Computed values

HSE06 gives GaLuLa6O (F-43m, No. 216) (remark: doubtful: it includes the strain energy of another functional's geometry) an enthalpy of formation of -0.69 eV per atom.
LDA predicts that strontium hexaboride (Pm-3m, No. 221) has an enthalpy of formation of -0.46 eV per atom. Experimentally, SrB6 (Pm-3m) has a formation enthalpy of -50.4 kcal/mol (298 K).
PBEsol gives Fe2Cr3O12 (P21/c) (remark: not the ground state) an enthalpy of formation of -1.59 eV per atom.
r2SCAN gives CuCo4Se8 (F-43m, No. 216) an enthalpy of formation of -0.34 eV per atom.
r2SCAN+D3(BJ) predicts that ReNbTaS6 (Cm, No. 8) has an enthalpy of formation of -1.04 eV per atom.
HSE06 predicts that Ge3SSe2Te3 (P3m1) (remark: doubtful: it includes the strain energy of another functional's geometry) has an enthalpy of formation of 0.03 eV per atom.
r2SCAN gives CdPdLa2Sb2O2 (P-4m2, No. 115) an enthalpy of formation of -1.97 eV per atom.
PBEsol gives Mg2YAl (Fm-3m, No. 225) an enthalpy of formation of -0.07 eV per atom.
HSE06 gives Ta3Sb4 (I4/mmm, No. 139) (remark: doubtful: it includes the strain energy of another functional's geometry) an enthalpy of formation of -0.06 eV per atom.
SG4 gives Mo2W2SeTe7 (P3m1, No. 156) (remark: doubtful: it includes the strain energy of another functional's geometry) an enthalpy of formation of -0.25 eV per atom.
r2SCAN-L predicts that Sn6AuNi (R-3, No. 148) (remark: doubtful: it includes the strain energy of another functional's geometry) has an enthalpy of formation of 0.02 eV per atom.
PET-OMat-S (machine-learned potential) gives CrTaTi4C4 (P3m1, No. 156) an enthalpy of formation of -0.56 eV per atom.
LDA predicts that ordered SrSe0.25Te0.75 (Cmmm, No. 65) has an enthalpy of formation of -1.94 eV per atom.
r2SCAN predicts that MoPbBa2O6 (I4/m, No. 87) has an enthalpy of formation of -2.48 eV per atom.
SOGGA predicts that Cd4La3 (Immm, No. 71) (remark: doubtful: it includes the strain energy of another functional's geometry) has an enthalpy of formation of -0.29 eV per atom.
PBEsol gives FeMnCeGe2 (I-4m2, No. 119) an enthalpy of formation of -0.47 eV per atom.
vdW-DF2 gives MgNiN (P4/mmm) an enthalpy of formation of -0.59 eV per atom.
PET-MAD-S 1.6 (machine-learned potential) gives PbInSb (Cm, No. 8) an enthalpy of formation of -0.02 eV per atom.
PBEsol predicts that Au3NiTi4 (P4/mmm, No. 123) has an enthalpy of formation of -0.39 eV per atom.
PBEsol predicts that Cd5Hg2S7 (I-4m2, No. 119) has an enthalpy of formation of -0.52 eV per atom.
r2SCAN+rVV10+SOC predicts that In2Te2ClBr (Cm, No. 8) has an enthalpy of formation of -0.79 eV per atom.
PBEsol predicts that Mg2Cd2SSe3 (P3m1, No. 156) has an enthalpy of formation of -0.91 eV per atom.
MACE-MPA-0 (machine-learned potential) predicts that AgIn2AsS4 (Pmn21) (remark: doubtful: it relaxed to a cell whose proportions differ from the given one's by over 8%) has an enthalpy of formation of -0.18 eV per atom.
HSE06 gives Sn4AgAuPd4 (Pm, No. 6) an enthalpy of formation of -0.49 eV per atom.
r2SCAN+rVV10 gives HfIrCu (Cmcm) an enthalpy of formation of -0.66 eV per atom.
HSE06 gives RhPd3La4 (Cm, No. 8) (Cc order) (remark: doubtful: it includes the strain energy of another functional's geometry) an enthalpy of formation of -0.95 eV per atom.
r2SCAN predicts that FeRh2Se4 (P-1) has an enthalpy of formation of -0.44 eV per atom.
HSE06 predicts that BiCdBaF (P4/nmm, No. 129) (remark: doubtful: it includes the strain energy of another functional's geometry) has an enthalpy of formation of -1.87 eV per atom.
PBEsol predicts that CdPd6Sb (P4/mmm, No. 123) has an enthalpy of formation of -0.36 eV per atom.
HSE06 gives CdAgCsS2 (P2/c, No. 13) an enthalpy of formation of -0.79 eV per atom.
MS2 gives ScLaMgO4 (Aem2, No. 39) (remark: doubtful: it includes the strain energy of another functional's geometry) an enthalpy of formation of -3.28 eV per atom.
SevenNet-l3i5 (machine-learned potential) gives CrAgRb2I6 (P-3m1, No. 164) an enthalpy of formation of -0.92 eV per atom.